Calculated properties

| compound | symmetry | system | functional | remark | energy of substitution [eV] |
|---|---|---|---|---|---|
| Ta3Al2C | P4132 | B substituting for C, 1 in 4 | HSE | - | 0.46 |
| MgNiSi3 | C2/m | Fe substituting for Ni, 1 in 10 | DFT-LDA | doubtful: it includes the strain energy of another functional's geometry | 0.09 |
| NiAs-type ScTe | P63/mmc, no. 194 | W_Sc center, 1 in 24 | vdW-DF-cx | doubtful: it includes the strain energy of another functional's geometry | 4.63 |
| RbKHgTe | F-43m, no. 216 | Sr_K center, 1 in 8 | r²SCAN | doubtful | 0.18 |
| Pt2AgS4 | I41/amd | Cl substituting for S, 1 in 16 | rev-vdW-DF2 | doubtful: it includes the strain energy of another functional's geometry | 0.34 |
| zeta-Fe2N-type W2C | - | Si_C center, 1 in 8 | DFT-LDA | doubtful: it includes the strain energy of another functional's geometry | 3.63 |
| Ca4OCl6 | P63mc, no. 186 | S_O center, 1 in 4 | SevenNet-0 (machine-learned potential) | - | 2.87 |
| Sr2InSbO6 | C2/m, no. 12 | P_O center (3-fold site), 1 in 18 | r²SCAN | - | 6.61 |
| Nb14VSn | P4/mmm, no. 123 | Zr_Nb center (site 3 of 5), 1 in 28 | PET-OMAD-S (machine-learned potential) | - | 0.15 |
| Rh3Cu | I4/mmm | Ag substituting for Cu, 1 in 8 | HSE | - | 1.03 |
| LiLuC2O6 | R-3, no. 148 | In_Lu center, 1 in 4 | r2SCAN+rVV10 | - | 5.20 |
| Ag2HgGeS3Te | Cm, no. 8 | Bi_Te center, 1 in 4 | MS1 | doubtful: it includes the strain energy of another functional's geometry | 0.96 |